{"compound": "elementary step *Al(acac)I → *AlI + *acac over Al/Co-terminated CoAl(110)", "system": "acac: acetylacetonate", "method": "optB88-vdW//rev-vdW-DF2", "remark": "the same calculation in rev-vdW-DF2 missed its lab check; a pose with a barely broken bond is lower; the saddle has no imaginary mode on a rigid slab; DFT didn't follow the whole path", "ETS − EIS, with the adsorbed reactant as initial state [eV]": 1.06}
{"compound": "SiOC(CF3)(CHC(CF3)(O))* dissociation to Si* + hfac* on the (211) facet of iridium", "system": "hfac: hexafluoroacetylacetonate", "method": "optB88-vdW//rev-vdW-DF2", "remark": "the same calculation in rev-vdW-DF2 missed its lab check", "ETS − EIS, with the adsorbed reactant as initial state [eV]": 1.19}
{"compound": "MoCl5* dissociation to MoCl4* + Cl* on CH3/Mo(110) with 7.1 CH3 species/nm²", "system": "1.12 nm² cell", "method": "r2SCAN+rVV10//rev-vdW-DF2", "remark": "the same calculation in rev-vdW-DF2 missed its lab check on clean surfaces' barriers; the layer rearranges into a higher form than its reference, and a lower one may exist", "ETS − EIS, with the adsorbed reactant as initial state [eV]": 0.45, "ETS − E(gas-phase reactant) [eV]": -1.99}
{"compound": "SiF2I(ads) → SiF2(ads) + I(ads) on Si-terminated TaSi2(10-12)", "method": "r2SCAN+rVV10//rev-vdW-DF2", "remark": "the same calculation in rev-vdW-DF2 missed its lab check", "ETS − EIS, with the adsorbed reactant as initial state [eV]": 0.15}
{"compound": "reaction Ru(cyclo[C(CH(CH3)2)CHCHC(CH2)CHCH])(tmm)* → Ru(tmm)* + cyclo[C(CH(CH3)2)CHCHC(CH2)CHCH]* on Ru(0001)", "system": "tmm: trimethylenemethane", "method": "RPBE//rev-vdW-DF2", "remark": "close to its periodic image, so may depend on the cell's size; the barrier may be too low, as DFT didn't follow the whole path", "ETS − EIS, with the adsorbed reactant as initial state [eV]": 0.66}
{"compound": "reaction Ti(N(CH3)2)Cl2* → TiCl2* + N(CH3)2* on Si/Ti-terminated C54-TiSi2(131) (axes a < b < c)", "method": "rev-vdW-DF2", "remark": "this method missed its lab check", "ETS − EIS, with the adsorbed reactant as initial state [eV]": 1.15}
{"compound": "MoCl(a) → Mo(a) + Cl(a) dissociation step on the Si-terminated Mo5Si3(110) facet", "method": "r2SCAN+rVV10//rev-vdW-DF2", "remark": "the same calculation in rev-vdW-DF2 missed its lab check", "ETS − EIS, with the adsorbed reactant as initial state [eV]": 1.49}
{"compound": "scission of surface-bound Al(CH3)2Br into surface-bound Al(CH3)Br and CH3 on the Al/Sc termination of Al3Sc(111)", "method": "optB88-vdW//rev-vdW-DF2", "remark": "the same calculation in rev-vdW-DF2 missed its lab check", "ETS − EIS, with the adsorbed reactant as initial state [eV]": 0.49, "ETS − E(gas-phase reactant) [eV]": -1.03}
{"compound": "the reaction SiClI2* → SiI2* + Cl* on Si-terminated PtSi(011) (axes b < a < c)", "method": "r2SCAN+rVV10//rev-vdW-DF2", "remark": "the same calculation in rev-vdW-DF2 missed its lab check; a bond is so stretched that an adsorbate may be little more than its pieces; an earlier saddle may be higher; further bonds break past the saddle", "ETS − EIS, with the adsorbed reactant as initial state [eV]": 0.05}
{"compound": "the reaction TiNF2* → TiNF* + F* on N/Ti-terminated TiN(100)", "method": "optB88-vdW//rev-vdW-DF2", "remark": "the same calculation in rev-vdW-DF2 missed its lab check", "ETS − EIS, with the adsorbed reactant as initial state [eV]": 2.02}
{"compound": "dissociation of adsorbed C2H4 into adsorbed CH2CH and an adsorbed H atom on Si-terminated MnP-type RhSi(011) (axes b < a < c)", "method": "RPBE//rev-vdW-DF2", "ETS − EIS, with the adsorbed reactant as initial state [eV]": 1.12, "ETS − E(gas-phase reactant) [eV]": 0.59}
{"compound": "reaction cyclo[CH(SiCl2)CHCHCHCH]* → (Cp)* + SiCl2* on Si-terminated CoSi2(111)", "method": "r2SCAN+rVV10//rev-vdW-DF2", "remark": "the same calculation in rev-vdW-DF2 missed its lab check", "ETS − EIS, with the adsorbed reactant as initial state [eV]": 0.42}
{"compound": "dissociation of adsorbed CFO into adsorbed CF and O on Rh(111)", "method": "r2SCAN+rVV10//rev-vdW-DF2", "remark": "the same calculation in rev-vdW-DF2 missed its lab check; the slab's lower magnetic state isn't used", "ETS − EIS, with the adsorbed reactant as initial state [eV]": 1.56}
{"compound": "the reaction Al(CH3)2Br* → Al(CH3)2* + Br* on Al-terminated Al3Ti(110)", "method": "rev-vdW-DF2", "remark": "this method missed its lab check; an adsorbate has partly split; only an estimate, as no saddle converged; the top lies below the separated reactants or products", "ETS − EIS, with the adsorbed reactant as initial state [eV]": -0.08}
{"compound": "elementary step CH3C(CH2)OH* → CH3C(CH)OH* + H* at the Ni/Si-terminated (111) surface of NiSi", "method": "rev-vdW-DF2", "remark": "this method missed its lab check", "ETS − EIS, with the adsorbed reactant as initial state [eV]": 1.43, "ETS − E(gas-phase reactant) [eV]": -0.32}
{"compound": "reaction cyclo[CCHCHCHCHCH]* → cyclo[CCCHCHCHCH]* + H* on Si-terminated hexagonal MoSi2(10-11)", "method": "RPBE//rev-vdW-DF2", "ETS − EIS, with the adsorbed reactant as initial state [eV]": 1.24}